| formula | system | theory | remark | WF [eV] |
|---|---|---|---|---|
| MoFePtNi | (100) film, about 7 Å thick, with Mn for the outermost Fe | DFT-r2SCAN | doubtful | 4.51 |